{"formula": "rhombohedral LaAlAs2O6", "sg": "R-3, no. 148", "xc": "r2SCAN", "directionally averaged hole effective mass (harmonic mean) [mₑ]": 2.012}
{"formula": "W3Se3S2Te", "sg": "Cm", "case": "+4.5% shear strain between [100] and [010]", "xc": "r²SCAN+D3(BJ)", "directionally averaged hole effective mass (harmonic mean) [mₑ]": 0.799, "median optical transition energy E_med [eV]": 4.202, "energy difference ΔE with respect to the unstrained lattice [meV atom⁻¹]": 10.46, "shear stress σ_s [GPa]": 3.624}
{"formula": "C4H10Se", "sg": "P1", "case": "+1.5% biaxial strain in the (010) plane", "xc": "r2SCAN", "directionally averaged hole effective mass (harmonic mean) [mₑ]": 4.157}
{"formula": "orthorhombic TiSSe", "sg": "I212121, no. 24", "case": "[010] axis strained uniaxially by +2%", "xc": "GFN1-xTB (tight binding)", "remark": "doubtful: it relaxed to a cell whose proportions differ from the given one's by over 8%", "directionally averaged hole effective mass (harmonic mean) [mₑ]": 3.236, "energy difference ΔE with respect to the unstrained lattice [meV atom⁻¹]": 0.357, "σ (uniaxial, tension positive) [GPa]": 0.242}
{"formula": "rhombohedral B2Al5P7", "sg": "R3m, no. 160", "case": "at 4 GPa", "xc": "PBEsol", "directionally averaged hole effective mass (harmonic mean) [mₑ]": 0.367}
{"formula": "monoclinic PbGe3SSe3", "sg": "Cm, no. 8", "xc": "r2SCAN", "remark": "doubtful: it relaxed to a cell whose proportions differ from the given one's by over 8%", "directionally averaged hole effective mass (harmonic mean) [mₑ]": 0.345, "polycrystalline shear modulus in the Voigt-Reuss-Hill approximation [GPa]": 18.51, "Young's modulus (Voigt–Reuss–Hill average) [GPa]": 46.82, "Hill-averaged Poisson ratio": 0.265, "longitudinal wave speed c_L in a polycrystal [km/s]": 3.159}
{"formula": "orthorhombic K8AgAuBr6", "sg": "Immm, no. 71", "xc": "PBEsol", "remark": "doubtful", "directionally averaged hole effective mass (harmonic mean) [mₑ]": 1.617}
{"formula": "triclinic C3H5N9", "sg": "P-1, no. 2", "case": "(001) in-plane biaxial strain of -1.5%", "xc": "r²SCAN+D3(BJ)", "remark": "doubtful", "directionally averaged hole effective mass (harmonic mean) [mₑ]": 5.331}
{"formula": "rhombohedral BaGa2B2O7", "sg": "R32, no. 155", "xc": "r2SCAN", "remark": "doubtful", "directionally averaged hole effective mass (harmonic mean) [mₑ]": 8.591}
{"formula": "triclinic C8H10ClNO", "sg": "P-1, no. 2", "xc": "HSE06+D3", "remark": "doubtful", "directionally averaged hole effective mass (harmonic mean) [mₑ]": 2.313}
{"formula": "trigonal Mg3Zn3SeTe5", "sg": "P3m1, no. 156", "xc": "r2SCAN", "directionally averaged hole effective mass (harmonic mean) [mₑ]": 0.379}
{"formula": "tetragonal BaPbMo2O8", "sg": "I-4, no. 82", "xc": "PBEsol", "directionally averaged hole effective mass (harmonic mean) [mₑ]": 2.469}
{"formula": "orthorhombic Ba3ZrTi2O9", "sg": "Amm2, no. 38", "case": "at 6 GPa", "xc": "PBEsol", "remark": "doubtful", "directionally averaged hole effective mass (harmonic mean) [mₑ]": 1.318}
{"formula": "Cd4SSe3", "sg": "Pmm2", "case": "on the lattice of Hg4SSe3", "xc": "r²SCAN+rVV10", "directionally averaged hole effective mass (harmonic mean) [mₑ]": 0.267}
{"formula": "triclinic Li2InAlSSe3", "sg": "P1, no. 1", "xc": "PBEsol", "directionally averaged hole effective mass (harmonic mean) [mₑ]": 0.600}
{"formula": "PbSnO3", "sg": "Pm-3m", "case": "on the lattice of PbTiO3", "xc": "PBEsol", "directionally averaged hole effective mass (harmonic mean) [mₑ]": 0.592}